At the HSE06 level, a (1 1 1) slab of double perovskite Ba2O6SbY (outermost layer half a plane of Y, subsurface BaO3, from the bulk band edges) shows an electron affinity of -1.92 eV.